Simulation summary

Al4GaP3Se3 in Pmm2 | r2SCAN | lattice parameter along the a axis 3.864 angstrom | b 11.58 angstrom | cell length c 5.523 angstrom | density 3.409 g/cm^3 | mean NN distance 2.362 angstrom
Ti3Cu in Pm-3n, cubic | PBEsol | lowest optical-branch frequency at the BZ center (negative for an imaginary mode) 131.7 cm^-1
Sr2YSbO6 in C2/m, monoclinic | PBEsol (remark: without LO-TO splitting) | highest phonon wavenumber at q = 0 (without LO–TO splitting) 742 cm^-1
PdTl2Cl6 in Fm-3m | PBEsol (remark: doubtful) | average ε∞ 5.125 | long-wavelength index of refraction (isotropic average) 2.264
Na2HgSiS4 in I-42m, tetragonal, -1.5% uniaxial strain along [110] | r2SCAN | lowest optical-branch frequency at the BZ center (negative for an imaginary mode) 42.34 cm^-1
PbGeSi3 in R3m, on the lattice of SnGeSi3 | HISS | theoretical Eg 0.00 eV
Pb2ZnO2BrCl in Cm, monoclinic | LDA | effective mass of electrons 0.39 m_0
Lu2HfIr3Co3In3 in Imm2, orthorhombic | optB88-vdW (remark: not the ground state) | theoretical Eg 0.00 eV